Computed values

Sr<sub>2</sub>La<sub>6</sub>Cu<sub>3</sub>IrO<sub>16</sub> (C2/m)
functional: r2SCAN
magnetic moment on the iridium atom: 0.50 μB

TlS3Cl (P-1)
functional: r²SCAN+rVV10
electron effective mass along an axis tilted 26 degrees from [11−1]: 0.90 m_e
electron effective mass along an axis tilted 5 degrees from [011]: 1.1 m_e
electron effective mass along an axis tilted 25 degrees from [101]: 2.4 m_e